BEEF-vdW predicts that ordered Ba0.5Sr0.5Co2O3 [C2/m, no. 12] (remark: doubtful: it includes the strain energy of another functional's geometry) has an E_mix (ref. SrCo2O3 and BaCo2O3, both Cmmm) of 6.865 meV/atom.